Task: estimate the PBEsol ΔSCF on r2SCAN+rVV10 geometries result for a Cl atom (in Cl3OW; bonded to W, and to 2 Ru of the surface) of reacted WOCl4 (split into Cl3OW (on Ru) and Cl (on Ru)) on adsorbate-free Ru(0001) (surface coverage 0.99 nm⁻²) (remark: not checked against measurements; other products may be lower).
Answer: core-level Cl 2p3/2 binding-energy shift (relative to Cl bonded to W in gaseous WOCl4, after adding the adsorbate-free surface's work function) -2.04 eV